Calculated properties

| formula | symmetry | system | functional | electron affinity [eV] | lab value |
|---|---|---|---|---|---|
| (010)-oriented monoclinic ordered GeS0.5Te0.5 surface | Cm | 9.9 Å film | HSE06@PBE | 4.0 | - |
| (110)-oriented anatase TiO2 surface | I4_1/amd | 4.0 Å film | LDA | 4.5 | TiO2 (anatase, I41/amd): electron affinity = 3.9 eV |